Within transition-state theory on r2SCAN+rVV10 (no better than guessing on published processes), the initial uptake of Mo(CO)6 after the inhibitor 1-hexyne (100 Pa; a full layer wherever it stays) on clean Mo(110) vs. amorphous SiO₂ with 4.1 OH/nm² (precursor at 10 Pa) (remark: this method missed its lab check on sticking probabilities; first steps on ideal surfaces, not a film's selectivity; one patch of a glass that a learned potential made; the slab has a lower form; this approach missed its lab check on selectivity; uptake on Mo(110) may be too low) is found to have a log10 of the Mo(110)/SiO₂ uptake rate ratio at 150 °C of -61.9, a log10 of the Mo(110)/SiO₂ uptake rate ratio at 250 °C of -50.6 and a log10 of the Mo(110)/SiO₂ uptake rate ratio at 350 °C of -43.0.